First-principles data

## Sb4Se3Te3 in Immm
r2SCAN+rVV10 results
density of states within about 0.2 eV of the Fermi energy: 0.488 states/eV per atom

## SrNi4Sn2, (101) film, about 8 Å thick, with Pd for the outermost Ni
HISS results
density of states within about 0.2 eV of the Fermi energy: 0.361 states/eV per atom

## monoclinic In3Ga3Al2Sb8 in Cm, #8
HSE06 hybrid DFT results
calculated maximum bandgap in the neighbourhood of the Fermi energy: 0.414 eV
calculated energy gap between occupied and unoccupied states: 0.414 eV

## cubic RuPdGa2 in Fm-3m, #225
DFT-LDA results
density of states within about 0.2 eV of the Fermi energy: 0.423 states/eV per atom
mean magnitude of the group velocity on the Fermi surface: 4.994 10⁵ m/s

## orthorhombic La2SnO5 in Pbam, #55, S on the O site (S_{O}) (next to 4 La), 1/20 substitution
r2SCAN meta-GGA results
calculated maximum bandgap in the neighbourhood of the Fermi energy: 2.107 eV
calculated energy gap between occupied and unoccupied states: 2.107 eV

## (100)-oriented tetragonal Zr2Co2Al surface in P4/mbm, #127, thickness t = 10.3 Å
r2SCAN+rVV10 results
calculated E_gap: 0.00 eV

## YbBr2 in Pbcn, (001) surface, 10.8 Å film
HSE06 hybrid DFT results
avg. NN distance rNN: 2.884 Å
height difference between the highest and lowest nuclei in the film: 9.939 Å
shortest interatomic distance d_min: 2.843 Å

## Hf2NbSb in P4/mmm
MACE-MPA-0 (machine-learned potential) results
bulk modulus B: 129 GPa

## monoclinic La4Pd4ZnSn3 in Pm, #6
rev-vdW-DF2 results
remark: doubtful: it includes the strain energy of another functional's geometry
formation energy from the elements: -0.80 eV per atom

## (001)-oriented orthorhombic Rh4Pd surface in Immm, #71, thickness t = 20.2 Å
GGA-PBEsol results
surface energy σ: 2.87 J/m^2

## orthorhombic Mg4YAg in Pmma, #51
DFT-LDA results
density of states within about 0.4 eV of the Fermi energy: 0.483 states/eV per atom

## tetragonal Li2AgPSe4 in I-42m, #121
PBEsol+D3(BJ) results
onset energy of strong light absorption (abs. coeff. 10/μm): 1.884 eV
R at 589 nm: 33.15 %
refractive index at 589 nm: 3.363
optical extinction coefficient at a wavelength of 589 nm: 1.043
refractive index at 193 nm: 2.432
optical extinction coefficient at a wavelength of 193 nm: 1.387